Simulation summary

Ti3Te4Se2 in #156 by r2SCAN+rVV10 → ε′(633 nm) 4.2, imaginary part of the relative permittivity at 633 nm 7.5
Y6Mg5Ag intermetallic in #65 by r2SCAN → ε′(633 nm) -2.9, imaginary part of the relative permittivity at 633 nm 17
Ba2Pd4Ge3Sb in #115 by r2SCAN → ε′(633 nm) -8.4, imaginary part of the relative permittivity at 633 nm 14
TaNiPdPt intermetallic in #119 by r2SCAN → ε′(633 nm) 19, imaginary part of the relative permittivity at 633 nm 27
YbHf2H7 in I4mm by r2SCAN → ε′(633 nm) 0.35, imaginary part of the relative permittivity at 633 nm 11
CaY2Pt9 in R-3m by r2SCAN → ε′(633 nm) -7.2, imaginary part of the relative permittivity at 633 nm 24
Nb3Ru4Zn in I4/mmm by r2SCAN → ε′(633 nm) 18, imaginary part of the relative permittivity at 633 nm 38
CaSn2Bi2 intermetallic in #166 by r2SCAN+rVV10 → ε′(633 nm) 18, imaginary part of the relative permittivity at 633 nm 38
La2PdPtSi4 in Amm2 by r2SCAN → ε′(633 nm) -0.33, imaginary part of the relative permittivity at 633 nm 16
ScMg2Au2 intermetallic in #59 by r2SCAN → ε′(633 nm) -6.9, imaginary part of the relative permittivity at 633 nm 14
Sc8Rh2Al intermetallic in #44 by r2SCAN → ε′(633 nm) -0.81, imaginary part of the relative permittivity at 633 nm 18
Mg2ZrN2 (magnesium zirconium nitride) in #164 by r2SCAN+rVV10 → ε′(633 nm) -0.77, imaginary part of the relative permittivity at 633 nm 4.4
LaAuBi2 intermetallic in #129 by r2SCAN+rVV10 → ε′(633 nm) -3.5, imaginary part of the relative permittivity at 633 nm 26
Pd8Sb2Se in #12 by r2SCAN → ε′(633 nm) -2.2, imaginary part of the relative permittivity at 633 nm 15
YPt7Sb2P2 in #139 by r2SCAN → ε′(633 nm) -0.14, imaginary part of the relative permittivity at 633 nm 26
La2CuZn7 intermetallic in #115 by r2SCAN → ε′(633 nm) -7.4, imaginary part of the relative permittivity at 633 nm 14